Computed values

compound; symmetry; case; method; result
orthorhombic B₂Gd₂GeO₈; Pbcn; T/K = 300; r²SCAN; "a-axis lattice thermal conductivity of a single 100 nm grain 3.8 W/m·K; single-grain lattice thermal conductivity κ_l (b axis, 100 nm grain) 4.6 W/m·K; lattice contribution to the thermal conductivity along c within one grain of size 100 nm 2.7 W/m·K"
NbCr2; P63/mmc; -; r²SCAN; total magnetic moment per atom 0.00 μB per atom